We ran RPBE on atomic F adsorbed on clean Pd(111) (adsorbate loading of 0.95 per nm²) and found that its shortest bond from adsorbate F to surface Pd is 2.29 Å.